1. C15 HfZn2 (#227), neutral Hf monovacancy (VHf), 24-atom supercell: PBE average outward displacement of the defect's nearest neighbors -0.023 Å, greatest distance moved by any host atom 0.189 Å
2. Cu4TiP2As2 (#123), neutral Cu monovacancy (VCu), 36-atom supercell: PBE average outward displacement of the defect's nearest neighbors -0.182 Å, greatest distance moved by any host atom 0.537 Å
3. Mg3Zn3S5Se (#156), neutral S monovacancy (VS) (site 3 of 5), 36-atom supercell: r2SCAN average outward displacement of the defect's nearest neighbors -0.223 Å, greatest distance moved by any host atom 0.267 Å
4. HfZrTiN3 (#156), neutral N monovacancy (VN) (next to 3 Ti and 3 Zr), 24-atom supercell: PBEsol average outward displacement of the defect's nearest neighbors 0.066 Å, greatest distance moved by any host atom 0.098 Å
5. ordered In0.5Al0.5P0.25As0.75 (#160), neutral In monovacancy (VIn) (next to 1 As and 3 P), 32-atom supercell: LDA average outward displacement of the defect's nearest neighbors -0.228 Å, greatest distance moved by any host atom 0.253 Å
6. ordered HfS1.5Se0.5 (#156), neutral Se monovacancy (VSe), 24-atom supercell: r²SCAN+D3(BJ) average outward displacement of the defect's nearest neighbors -0.003 Å, greatest distance moved by any host atom 0.032 Å
7. ZnTe (#119), neutral Zn monovacancy (VZn), biaxially strained by -1.2% in the (001) plane, cell of 32 atoms: PBE average outward displacement of the defect's nearest neighbors -0.183 Å, greatest distance moved by any host atom 0.184 Å
8. 2H-CuGaO2, neutral Ga on the Cu site (GaCu), 32-atom supercell: PBEsol average outward displacement of the defect's nearest neighbors 0.092 Å, greatest distance moved by any host atom 0.096 Å
9. ordered In0.5Ga0.25Al0.25Sb (#25), neutral In monovacancy (VIn), 32-atom supercell: PBE average outward displacement of the defect's nearest neighbors -0.366 Å, greatest distance moved by any host atom 0.427 Å
10. GeSiO4 (Cmmm), neutral Ge-on-Si antisite, 24-atom cell: PBEsol average outward displacement of the defect's nearest neighbors 0.066 Å, greatest distance moved by any host atom 0.081 Å
11. Hf4Zr4C3N5 (#1), neutral Zr monovacancy (VZr) (site 2 of 4), 32-atom supercell: PBEsol average outward displacement of the defect's nearest neighbors 0.098 Å, greatest distance moved by any host atom 0.125 Å
12. TiNbCo4 (#216), neutral Nb monovacancy (VNb), 24-atom supercell: PBE average outward displacement of the defect's nearest neighbors -0.042 Å, greatest distance moved by any host atom 0.353 Å
13. Li3TlTe3 (#221), neutral Te monovacancy (VTe), 28-atom supercell: r2SCAN average outward displacement of the defect's nearest neighbors 0.214 Å, greatest distance moved by any host atom 0.312 Å
14. ordered Zr0.5Ti0.5SSe (#164), neutral Se monovacancy (VSe), 24-atom supercell: PBE+D3(BJ) average outward displacement of the defect's nearest neighbors 0.190 Å, greatest distance moved by any host atom 0.198 Å
15. 1T-NiTe2, neutral Ni on the Te site (NiTe), 27-atom supercell: PBE average outward displacement of the defect's nearest neighbors 0.261 Å, greatest distance moved by any host atom 0.261 Å
16. ordered Ge0.5Si2.5N4 (#82), neutral Si monovacancy (VSi) (site 1 of 2), 28-atom supercell: LDA average outward displacement of the defect's nearest neighbors 0.111 Å, greatest distance moved by any host atom 0.188 Å
17. InCu7O4 (#12), neutral O monovacancy (VO) (3-fold site), 24-atom supercell: PBE average outward displacement of the defect's nearest neighbors -0.250 Å, greatest distance moved by any host atom 0.554 Å
18. CdBe4S3Se2 (R3m), neutral Be-on-S antisite (site 1 of 3), 40-atom cell: PBEsol average outward displacement of the defect's nearest neighbors 0.013 Å, greatest distance moved by any host atom 0.193 Å
19. ordered In0.75Al0.25Sb (#156), neutral Sb on the In site (SbIn) (site 3 of 3), 32-atom supercell: PBEsol average outward displacement of the defect's nearest neighbors 0.126 Å, greatest distance moved by any host atom 0.142 Å
20. TaMoSe4 (P-6m2), neutral Mo-on-Ta antisite, 24-atom cell: PBE+D3(BJ) average outward displacement of the defect's nearest neighbors -0.030 Å, greatest distance moved by any host atom 0.040 Å
21. ordered Cd0.5Zn0.5Te (#115), neutral Cd on the Te site (CdTe), 32-atom supercell: PBEsol average outward displacement of the defect's nearest neighbors -0.075 Å, greatest distance moved by any host atom 0.819 Å
22. LiGaSe2 (#160), neutral Ga monovacancy (VGa), 28-atom supercell: PBE average outward displacement of the defect's nearest neighbors -0.309 Å, greatest distance moved by any host atom 1.386 Å
23. LaYAl2O6 (#155), neutral Y on the Al site (YAl), 40-atom supercell: PBE average outward displacement of the defect's nearest neighbors 0.202 Å, greatest distance moved by any host atom 0.316 Å
24. TiNbMoSi6 (#3), neutral Nb on the Ti site (NbTi), 36-atom supercell: r2SCAN average outward displacement of the defect's nearest neighbors 0.017 Å, greatest distance moved by any host atom 0.033 Å
25. ordered MgSn0.5Ge0.5O3 (#146), neutral Sn monovacancy (VSn), 40-atom supercell: PBEsol average outward displacement of the defect's nearest neighbors 0.197 Å, greatest distance moved by any host atom 0.384 Å
26. TaNbCN (#160), neutral Nb monovacancy (VNb), 28-atom supercell: r2SCAN average outward displacement of the defect's nearest neighbors 0.055 Å, greatest distance moved by any host atom 0.158 Å
27. NbWSe2Te2 (#187), neutral Te on the Se site (TeSe), 24-atom supercell: rVV10 average outward displacement of the defect's nearest neighbors 0.054 Å, greatest distance moved by any host atom 0.083 Å
28. Na3HfF8 (#63), neutral F monovacancy (VF) (next to 2 F and 4 Na), 24-atom supercell: PBE average outward displacement of the defect's nearest neighbors 0.076 Å, greatest distance moved by any host atom 0.580 Å
29. TaNbN2 (P-6m2), neutral Nb-on-Ta antisite, 36-atom cell: LDA average outward displacement of the defect's nearest neighbors 0.009 Å, greatest distance moved by any host atom 0.009 Å
30. YSc3In2N6 (#25), neutral Sc monovacancy (VSc) (site 1 of 3), 24-atom supercell: PBE average outward displacement of the defect's nearest neighbors 0.206 Å, greatest distance moved by any host atom 0.255 Å
31. LaB5C (#99), neutral C monovacancy (VC), 56-atom supercell: PBE average outward displacement of the defect's nearest neighbors -0.004 Å, greatest distance moved by any host atom 0.167 Å
32. Hg2AsI (R3m), neutral I vacancy, 28-atom cell: PBE average outward displacement of the defect's nearest neighbors 0.447 Å, greatest distance moved by any host atom 0.478 Å